DFT results

As₄CdIn₂Si(110) surface (I-42m, tetragonal), outermost layer CdSiAs₂, subsurface As, from the bulk band edges by r2SCAN+rVV10 -> ionization energy 5.33 eV
AgInSSe(101) surface (I2₁2₁2₁, orthorhombic), outermost layer Se, subsurface In, from the bulk band edges by HSE06 -> ionization energy 6.16 eV